Within r2SCAN+D3(BJ), a neutral Se vacancy (site 2 of 3) in Ga4Se3S [Pmn21] (32-atom cell) is found to have an average outward displacement of the defect's nearest neighbors of -0.129 Å and a greatest distance moved by any host atom of 0.383 Å.